compound; symmetry; functional; volume-normalized absorption cross section of a small nanosphere in water (400–700 nm) [μm²/μm³]; volume-normalized absorption cross section of a small nanosphere in water (700–1350 nm) [μm²/μm³]
Ta3Ru2Pt; Pmma; r2SCAN; 10; 4.2
Ba2Ni4CuSi4; C2/m; r2SCAN; 25; 7.1
CaIr3Sn7; R-3c; r2SCAN; 9.9; 3.7
Sr6IrPt; Amm2; r2SCAN+rVV10; 34; 8.4
lanthanum ruthenium phosphide (LaRu4P4); P4/mmm, no. 123; r2SCAN; 15; 6.5
PdPt2 intermetallic; I4/mmm, no. 139; r2SCAN; 12; 2.1
LaScTe2; R-3m; r2SCAN+rVV10; 17; 22
CaNiGa3 intermetallic; I4mm, no. 107; r2SCAN; 20; 4.5
SrScPt2Al intermetallic; I-4m2, no. 119; r2SCAN; 21; 8.0
iron germanide (Fe3Ge); I4/mmm, no. 139; r2SCAN; 16; 5.9
Sc6As2P3S; C2/m; r2SCAN; 12; 5.3
LaMg9Al3; C2/m; r2SCAN; 10; 2.5
scandium copper silicide (ScCuSi); Pnma, no. 62; r2SCAN; 15; 4.5
strontium ruthenium gallium carbide (Sr2Ru2Ga2C); C2/m, no. 12; r2SCAN; 18; 7.7
Y3Pd2Pt; P21/m; r2SCAN; 20; 7.1
gallium bismuth arsenide (Ga2BiAs); I-42d, no. 122; r2SCAN+rVV10; 9.6; 1.7
NbZnGa2 intermetallic; I-4m2, no. 119; r2SCAN; 8.4; 5.9
As2 C2 Hf3 Ti1; P3m1, no. 156; r2SCAN; 12; 7.8
Hf3Ru5B2; P4/mbm; r2SCAN; 7.2; 5.7
Pd4Pt5Zn2 intermetallic; C2/m, no. 12; r2SCAN; 15; 3.1
Y3Cu8Zn intermetallic; R3m, no. 160; r2SCAN; 20; 5.1
In4Sn5Bi intermetallic; P4/mmm, no. 123; r2SCAN; 5.0; 1.2
CaRu4Sn6 intermetallic; I-42m, no. 121; r2SCAN; 8.8; 4.5
ScZrRu intermetallic; Ima2, no. 46; r2SCAN; 13; 4.6
Ca2Mg6Zn3; P-62m; r2SCAN; 23; 2.0
MgPt2Zn2 intermetallic; C2/m, no. 12; r2SCAN; 23; 4.4
La2YCo2B2N3; I4/mmm; r2SCAN; 17; 5.5
Tl2Sn3Te4; C2/m; r2SCAN+rVV10; 8.6; 1.9
Ag1 Cu1 Ge1 Te4 Zn1; I-4, no. 82; r2SCAN+rVV10; 7.2; 4.9
SrCaInSn intermetallic; F-43m, no. 216; r2SCAN; 29; 5.9
Ag2 Al3 Hf2 Ir1 Zr1; Amm2, no. 38; r2SCAN; 16; 5.6
yttrium copper germanide (Y3CuGe3); C2/m, no. 12; r2SCAN; 13; 6.7